Within PBEsol, anti-NiAs-type NbN is found to have a DOS near EF (about ±0.2 eV) of 0.202 states/eV per atom.